Calculated properties

1. Rb2TiIBr5 (I4mm): r2SCAN+rVV10 ratio of bulk to shear moduli (K/G) 1.95, longitudinal acoustic velocity 2.57 km s⁻¹, shear-wave speed c_s 1.42 km s⁻¹, average acoustic velocity 1.58 km s⁻¹, Debye temperature (Θ_D) 147 K, κ_L,min 0.29 W/(m K)
2. Fe4Co3Rh (P4/mmm): r2SCAN (remark: metallic, and in good metals electrons carry most of the heat) ratio of bulk to shear moduli (K/G) 1.92, longitudinal acoustic velocity 6.23 km s⁻¹, shear-wave speed c_s 3.46 km s⁻¹, average acoustic velocity 3.85 km s⁻¹, Debye temperature (Θ_D) 501 K, κ_L,min 1.4 W/(m K)
3. KN5 (Pnma): r2SCAN ratio of bulk to shear moduli (K/G) 2.39, longitudinal acoustic velocity 3.79 km s⁻¹, shear-wave speed c_s 1.97 km s⁻¹, average acoustic velocity 2.20 km s⁻¹, Debye temperature (Θ_D) 264 K, κ_L,min 0.70 W/(m K)
4. Bi2In4S9 (P21/m): r2SCAN+rVV10 ratio of bulk to shear moduli (K/G) 1.74, longitudinal acoustic velocity 3.50 km s⁻¹, shear-wave speed c_s 2.00 km s⁻¹, average acoustic velocity 2.22 km s⁻¹, Debye temperature (Θ_D) 231 K, κ_L,min 0.51 W/(m K)
5. CaSO3 (Ama2): r2SCAN ratio of bulk to shear moduli (K/G) 2.50, longitudinal acoustic velocity 6.06 km s⁻¹, shear-wave speed c_s 3.10 km s⁻¹, average acoustic velocity 3.47 km s⁻¹, Debye temperature (Θ_D) 429 K, κ_L,min 1.2 W/(m K)
6. HfTe5 (Cmcm): r2SCAN+rVV10 ratio of bulk to shear moduli (K/G) 1.97, longitudinal acoustic velocity 2.51 km s⁻¹, shear-wave speed c_s 1.38 km s⁻¹, average acoustic velocity 1.54 km s⁻¹, Debye temperature (Θ_D) 142 K, κ_L,min 0.28 W/(m K)
7. Lu(CH3ON)2(HCO2)3 (C2): r2SCAN ratio of bulk to shear moduli (K/G) 2.46, longitudinal acoustic velocity 4.78 km s⁻¹, shear-wave speed c_s 2.45 km s⁻¹, average acoustic velocity 2.75 km s⁻¹, Debye temperature (Θ_D) 385 K, κ_L,min 1.2 W/(m K)
8. CaNi5Al7 (Imm2): r2SCAN (remark: metallic, and in good metals electrons carry most of the heat) ratio of bulk to shear moduli (K/G) 1.62, longitudinal acoustic velocity 7.04 km s⁻¹, shear-wave speed c_s 4.10 km s⁻¹, average acoustic velocity 4.54 km s⁻¹, Debye temperature (Θ_D) 564 K, κ_L,min 1.5 W/(m K)
9. wurtzite GaSb (P63mc): r2SCAN+rVV10 ratio of bulk to shear moduli (K/G) 1.60, longitudinal acoustic velocity 4.27 km s⁻¹, shear-wave speed c_s 2.49 km s⁻¹, average acoustic velocity 2.77 km s⁻¹, Debye temperature (Θ_D) 270 K, κ_L,min 0.55 W/(m K); vs experiment: GaSb (F-43m): longitudinal speed of sound = 4.26 km/s (298 K), transverse speed of sound = 2.52 km/s, Debye temperature = 266 K
10. Al2CS (P-4m2): r2SCAN ratio of bulk to shear moduli (K/G) 1.64, longitudinal acoustic velocity 9.10 km s⁻¹, shear-wave speed c_s 5.28 km s⁻¹, average acoustic velocity 5.86 km s⁻¹, Debye temperature (Θ_D) 704 K, κ_L,min 1.8 W/(m K)
11. Mg3PdAu12 (P4/mmm): r2SCAN (remark: metallic, and in good metals electrons carry most of the heat) ratio of bulk to shear moduli (K/G) 5.03, longitudinal acoustic velocity 3.32 km s⁻¹, shear-wave speed c_s 1.32 km s⁻¹, average acoustic velocity 1.49 km s⁻¹, Debye temperature (Θ_D) 172 K, κ_L,min 0.50 W/(m K)
12. CuAgZn2 (P4/mmm): r2SCAN (remark: metallic, and in good metals electrons carry most of the heat) ratio of bulk to shear moduli (K/G) 3.12, longitudinal acoustic velocity 4.36 km s⁻¹, shear-wave speed c_s 2.06 km s⁻¹, average acoustic velocity 2.32 km s⁻¹, Debye temperature (Θ_D) 287 K, κ_L,min 0.81 W/(m K)
13. ordered Ba0.8Ca0.2S (R-3m): r2SCAN+rVV10 ratio of bulk to shear moduli (K/G) 1.76, longitudinal acoustic velocity 4.60 km s⁻¹, shear-wave speed c_s 2.62 km s⁻¹, average acoustic velocity 2.91 km s⁻¹, Debye temperature (Θ_D) 277 K, κ_L,min 0.56 W/(m K)
14. EuFe2Si2 (I4/mmm): r2SCAN (remark: metallic, and in good metals electrons carry most of the heat) ratio of bulk to shear moduli (K/G) 1.40, longitudinal acoustic velocity 5.21 km s⁻¹, shear-wave speed c_s 3.15 km s⁻¹, average acoustic velocity 3.48 km s⁻¹, Debye temperature (Θ_D) 409 K, κ_L,min 1.0 W/(m K)
15. Ca3La3Si4 (Amm2): r2SCAN (remark: metallic, and in good metals electrons carry most of the heat) ratio of bulk to shear moduli (K/G) 1.33, longitudinal acoustic velocity 5.25 km s⁻¹, shear-wave speed c_s 3.21 km s⁻¹, average acoustic velocity 3.55 km s⁻¹, Debye temperature (Θ_D) 351 K, κ_L,min 0.72 W/(m K)
16. Ca10Bi4O3 (I4/mmm): r2SCAN+rVV10 (remark: metallic, and in good metals electrons carry most of the heat) ratio of bulk to shear moduli (K/G) 1.82, longitudinal acoustic velocity 4.05 km s⁻¹, shear-wave speed c_s 2.28 km s⁻¹, average acoustic velocity 2.54 km s⁻¹, Debye temperature (Θ_D) 261 K, κ_L,min 0.57 W/(m K)